Calculated properties

Crystal; Case; Theory; Remark; net atoms-in-molecules (AIM) charge of the adsorbate [e]; Work function change upon adsorption, ΔΦ [eV]; Largest harmonic frequency of the adsorbed species [cm⁻¹]
adsorbed HCN on Ru(0001) with preadsorbed CH at 9.8 per nm²; slab area 1.02 × 10⁻¹⁴ cm² per cell; rev-vdW-DF2; -; -0.65; -0.05; 2937
MoCl4 adsorbed on Mo(110) with an Cl precoverage of 5.3 nm⁻²; slab area 1.12 × 10⁻¹⁴ cm² per cell; rev-vdW-DF2; "the layer rearranges into a higher form than its reference, and a lower one may exist; it may split as it lands"; -1.20; 0.19; 291